Computed values

At the r2SCAN meta-GGA level, Co migration by the interstitial mechanism in SrTiO3 [I4/mcm] (tetragonal, charge +2, unpaired electrons: 1) (remark: The search reached its limit of time before it had tried every likely hop, so a lower path is likelier than usual; If the spin changes on the way, to 3 unpaired electrons, the barrier in r2SCAN could be as low as 1.56 eV; If the spin changes on the way, to 3 unpaired electrons, the barrier in HSE06 could be as low as 1.48 eV) shows a 3D migration energy barrier Em of 1.70 eV.